1. ScZrRuGa (P4mm): PET-OMAD-S (machine-learned potential) elastic constant C44 64.27 GPa, Poisson's ratio (Hill average) 0.305, longitudinal speed of sound in a polycrystal 5.114 km/s, transverse speed of sound in a polycrystal 2.710 km/s, elastic Debye temperature 348.4 K
2. Al4Cl4SSe3 (P3m1): rev-vdW-DF2 elastic constant C44 5.39 GPa, highest zone-centre vibration of the computed cell 554.3 cm⁻¹, energy of mixing from AlSCl and AlSeCl in the P3m1 structure 2.165 meV/atom, Poisson's ratio (Hill average) 0.267
3. Fe6SiSn2 (P-62m): PET-OMat-S (machine-learned potential) elastic constant C44 34.97 GPa, highest zone-centre vibration of the computed cell 413.1 cm⁻¹, Poisson's ratio (Hill average) 0.383, longitudinal speed of sound in a polycrystal 4.355 km/s, transverse speed of sound in a polycrystal 1.894 km/s, elastic Debye temperature 263.2 K
4. In5P4Sb (I-4): GFN1-xTB (tight binding) elastic constant C44 26.67 GPa, highest zone-centre vibration of the computed cell 345.5 cm⁻¹, Poisson's ratio (Hill average) 0.355, Vickers hardness (empirical estimate) 3.071 GPa, longitudinal speed of sound in a polycrystal 4.295 km/s, transverse speed of sound in a polycrystal 2.037 km/s